Calculated properties

HSE06 run on Bi₃(TeO₆)(BO₃) (No. 173), (101̄0) slab, top layer half a plane of O, then half a plane of O and O, from the bulk band edges finished: ionization energy = 6.56 eV
r²SCAN run on CaSn(BO3)2 (R-3), neutral O vacancy, O-rich finished: formation energy = 5.53 eV
r2SCAN+rVV10 run on Pb₂Ti₃O₈(110) surface (No. 12), top layer O, then O and Pb finished: surface energy = 0.78 J/m2
r²SCAN run on Ga4NbO8 (C2/m), (20-1) surface, ending in O over Ga finished: outer atoms move out from slab middle (O) = -0.01 Å